DFT results

With DFT-r2SCAN, we obtain for Ge substituting for N at the I1 intrinsic stacking fault on (0001) in indium(III) nitride (P6₃mc, hexagonal) (net charge -1 e) (remark: not checked against measurements) a dopant segregation energy at the site closest to the fault plane, taken from the side of the polar fault with the lower dopant energy, negative values meaning segregation is favored of -0.084 eV.
With PBEsol on rescaled r2SCAN geometries (VASP), we obtain for Cd substituting for In at an intrinsic stacking fault (ISF) on (111) in indium(III) phosphide (F4̄3m, cubic) (net charge -1 e) (remark: not checked against measurements; uncertain by about 0.005 eV from the potential step across the fault) a dopant segregation energy at the site closest to the fault plane, taken from the side of the polar fault with the lower dopant energy, negative values meaning segregation is favored of 0.028 eV and a dopant segregation energy at the most favorable site near the fault, taken from the side of the polar fault with the lower dopant energy, negative values meaning segregation is favored of 0.007 eV.
Calculations on germanium occupying the carbon site at a single Shockley fault with (3,1) stacking on the (0001) plane of silicon carbide (P6₃mc, hexagonal) (4H, Zhdanov sequence towards the Si face, q = 0) with PBEsol on rescaled r2SCAN geometries (VASP) (remark: not checked against measurements) yield a stacking-fault segregation energy (site closest to the fault plane, bulk k-site reference, negative if favorable) of 0.011 eV and an E_seg at the lowest-energy site near the fault (referenced to the cubic site in the bulk, negative means bound) of -0.008 eV.
With DFT-r2SCAN, we obtain for Ta_Ru at the (111) CTB in ruthenium metal (Fm3̄m, cubic) (remark: not checked against measurements) a segregation energy at the site closest to the fault plane (negative = bound) of 0.085 eV and a segregation energy at the lowest-energy site near the fault (negative = bound) of -0.058 eV.
With RPBE on r2SCAN geometries, we obtain for interstitial He at the I2 stacking fault on (0001) in Re (P63/mmc) (remark: not checked against measurements) a segregation energy at the lowest-energy site in the fault (negative = bound) of 0.035 eV and a segregation energy at the lowest-energy site near the fault (negative = bound) of 0.004 eV.
Calculations on N substituting for As at the (110) antiphase boundary in aluminum arsenide (F4̄3m, cubic) (after in-plane rigid-body translation from the ideal configuration, in the 0 charge state) with DFT-r2SCAN (remark: not checked against measurements; the reference site may not be converged) yield a segregation energy at the site closest to the fault plane (negative = bound) of 0.632 eV and a segregation energy at the lowest-energy site near the fault (negative = bound) of -0.328 eV.
Calculations on hydrogen interstitial at an intrinsic-type stacking fault with (111) fault plane in zinc telluride (F4̄3m, cubic) (net charge +1 e) with DFT-r2SCAN (remark: not checked against measurements) yield a minimum segregation energy over sites in the planar fault, for the side of the polar fault on which the defect has the lower energy, negative if bound to the fault of -0.015 eV.
Calculations on Si_Ti at the (001) stacking fault in titanium disilicide (Fddd, orthorhombic) (1/4[110] translation, with b the shortest axis and c the longest) with PBEsol on r2SCAN geometries (remark: not checked against measurements; a lower structure may be missing) yield a segregation energy at the site closest to the fault plane (negative = bound) of -0.282 eV.
With DFT-r2SCAN, we obtain for nitrogen interstitial at a coherent twin boundary (CTB) lying on (112) in molybdenum (Im3̄m, cubic) (remark: not checked against measurements; may not be converged with the cell's size) a segregation energy at the lowest-energy site in the fault (negative = bound) of -1.369 eV.
With r2SCAN+rVV10 on rescaled rev-vdW-DF2 geometries, we obtain for Ge in place of one Si atom 0.6 Å below the Co/Si-terminated CoSi(100) surface (remark: the same calculation in rev-vdW-DF2 missed its lab check on pure metals; the slab may have a lower magnetic state) a ΔE_seg (this site minus the equivalent site at 4.4 Å depth) of -0.45 eV.
Calculations on Sb on P's site at the intrinsic stacking fault on (111) in GaP (F-43m) (charge 0) with r2SCAN (VASP) (remark: not checked against measurements) yield a segregation energy at the site closest to the fault plane (negative = bound) of -0.042 eV.
Calculations on one Br-for-Si substitution 1.5 Å deep in IrSi(011) with Si termination (crystal axes b, a, c in order of increasing length) with rev-vdW-DF2 (remark: this method missed its lab check on pure metals; metastable, as the impurity lies over 1 eV lower away from the site; reference state: a whole plane shifted sideways, so it may depend on the slab's size) yield a ΔE_seg (this site minus the equivalent site at 4.5 Å depth) of -0.01 eV.
Calculations on one bromine atom incorporated on the zirconium sublattice of ZrSi₂ at 4.3 Å below the silicon-terminated (021) face (axes c < a < b, Br relaxes off the site) with r2SCAN+rVV10 on rescaled rev-vdW-DF2 geometries (remark: the same calculation in rev-vdW-DF2 missed its lab check on pure metals; metastable, as a structure with a displaced host atom lies lower; reference state: a host atom moved far off its site) yield a ΔE_seg (this site minus the equivalent site at 4.6 Å depth) of 0.87 eV.
Calculations on Hf_Ge at the (111) CTB in germanium (Fd3̄m, cubic) (net charge 0 e) with HSE06 on r2SCAN geometries (VASP) (remark: not checked against measurements) yield a segregation energy at the site closest to the fault plane (negative = bound) of -0.119 eV.
Calculations on substitutional V solute on the W site at a coherent (112) twin boundary in tungsten (Im3̄m, cubic) with RPBE on r2SCAN geometries (remark: not checked against measurements) yield a segregation energy at the site closest to the fault plane (negative = bound) of 0.159 eV and a segregation energy at the lowest-energy site near the fault (negative = bound) of 0.085 eV.
With RPBE on rescaled r2SCAN geometries (VASP), we obtain for Pd_Al at the (111) CTB in aluminum (Fm3̄m, cubic) (remark: not checked against measurements) a segregation energy at the site closest to the fault plane (negative = bound) of 0.016 eV and a segregation energy at the lowest-energy site near the fault (negative = bound) of -0.020 eV.
With PBEsol on rescaled r2SCAN geometries (VASP), we obtain for Cd substituting for Ga at the (110) antiphase boundary in gallium antimonide (F4̄3m, cubic) (net charge -1 e) (remark: not checked against measurements) a segregation energy at the site closest to the fault plane (negative = bound) of 0.210 eV and a segregation energy at the lowest-energy site near the fault (negative = bound) of -0.028 eV.
Calculations on one Ru-for-Sc substitution 2.6 Å deep in ScSi(010) with Sc termination (axes c < a < b) with r2SCAN+rVV10 on rescaled rev-vdW-DF2 geometries (remark: the same calculation in rev-vdW-DF2 missed its lab check on pure metals; reference state: run without spin, though it may be magnetic) yield a ΔE_seg (this site minus the equivalent site at 4.8 Å depth) of 0.21 eV.
With DFT-r2SCAN, we obtain for substitutional V on the Ru site at the [001](110) unstable stacking fault in ruthenium aluminide (Pm3̄m, cubic) (remark: not checked against measurements; the guest's magnetic state differs between sites; this method probably overstates the magnetism; the straight path's top, though a path that relaxes sideways is lower) a segregation energy at the site closest to the fault plane (negative = bound) of -0.168 eV.
Calculations on Ag_Nb at the unstable stacking fault along the 1/2[11̄1] slip path on (110) in niobium metal (Im3̄m, cubic) with DFT-r2SCAN (remark: not checked against measurements) yield a segregation energy at the site closest to the fault plane (negative = bound) of 0.111 eV, a segregation energy at the lowest-energy site near the fault (negative = bound) of 0.074 eV and a change in fault energy per 1% of sites, estimated for a dilute random solid solution of 14.4 mJ/m².
With rev-vdW-DF2, we obtain for W_Si in δ-Ni₂Si(100) (Ni termination, depth 3.1 Å) (crystal axes b, a, c in order of increasing length) (remark: this method missed its lab check on pure metals; reference state: metastable, as a structure with a displaced host atom lies lower) a ΔE_seg (this site minus the equivalent site at 3.5 Å depth) of 0.07 eV.
With DFT-r2SCAN, we obtain for As_Ga at the (101̄0) IDB* inversion domain boundary in gallium(III) nitride (P6₃mc, hexagonal) (net charge 0 e) (remark: not checked against measurements) a segregation energy at the site closest to the fault plane (negative = bound) of -0.348 eV.
With HSE06 on r2SCAN geometries, we obtain for interstitial hydrogen atom at an I₂-type stacking fault on (0001) in cadmium sulphide (P6₃mc, hexagonal) (net charge +1 e) (remark: not checked against measurements) a minimum segregation energy over sites in the planar fault, for the side of the polar fault on which the defect has the lower energy, negative if bound to the fault of -0.002 eV and a dopant segregation energy at the most favorable site near the fault, taken from the side of the polar fault with the lower dopant energy, negative values meaning segregation is favored of -0.015 eV.
With DFT-r2SCAN, we obtain for Ca on Ir's site at the intrinsic stacking fault on (111) in Ir (Fm-3m) (remark: not checked against measurements) a segregation energy at the site closest to the fault plane (negative = bound) of -0.451 eV.
With PBEsol on r2SCAN geometries, we obtain for Pd on Os's site at the I2 stacking fault on (0001) in Os (P63/mmc) (remark: not checked against measurements; the reference site may not be converged) a segregation energy at the site closest to the fault plane (negative = bound) of -0.473 eV.
With RPBE on r2SCAN geometries, we obtain for interstitial H at the intrinsic stacking fault on (111) in Cu (Fm-3m) (remark: not checked against measurements) a segregation energy at the lowest-energy site in the fault (negative = bound) of -0.038 eV.
Calculations on Cd on Al's site at the prismatic stacking fault on (11-20) in AlN (P63mc) (with a shift of 1/2[1-101], charge -1) with PBEsol on r2SCAN geometries (remark: not checked against measurements) yield a segregation energy at the site closest to the fault plane (negative = bound) of -0.445 eV.
With PBEsol on r2SCAN geometries, we obtain for substitutional Ga on the Sc site at a superlattice intrinsic stacking fault on the (111) plane in scandium trialuminide (Pm3̄m, cubic) (1/3[1̄1̄2] translation across the fault plane) (remark: not checked against measurements) a segregation energy at the site closest to the fault plane (negative = bound) of -0.389 eV.
With BEEF-vdW on rescaled rev-vdW-DF2 geometries, we obtain for one iodine atom incorporated on the niobium sublattice of NbSi₂ at 1.2 Å below the silicon-terminated (101̄2) face (relaxed I position: off-site) (remark: the same calculation in rev-vdW-DF2 missed its lab check on pure metals; a host atom moved far off its site; reference state: a host atom moved far off its site) a ΔE_seg (this site minus the equivalent site at 4.1 Å depth) of -5.14 eV.
With DFT-r2SCAN, we obtain for Ge substituting for B at an intrinsic stacking fault (ISF) on (111) in boron nitride (F4̄3m, cubic) (net charge +1 e) (remark: not checked against measurements) a dopant segregation energy at the site closest to the fault plane, taken from the side of the polar fault with the lower dopant energy, negative values meaning segregation is favored of -0.242 eV.
Calculations on Tl substituting for Al at an intrinsic stacking fault (ISF) on (111) in aluminium phosphide (F4̄3m, cubic) (net charge 0 e) with PBEsol on rescaled r2SCAN geometries (VASP) (remark: not checked against measurements) yield a segregation energy at the site closest to the fault plane (negative = bound) of -0.002 eV and a segregation energy at the lowest-energy site near the fault (negative = bound) of -0.018 eV.
With PBEsol on r2SCAN geometries, we obtain for Ru_Ta at the (0001) stacking fault in tantalum disilicide (P6₂22, hexagonal) (1/6[21̄1̄0] translation across the fault plane) (remark: not checked against measurements) a segregation energy at the site closest to the fault plane (negative = bound) of 0.226 eV and a segregation energy at the lowest-energy site near the fault (negative = bound) of -0.218 eV.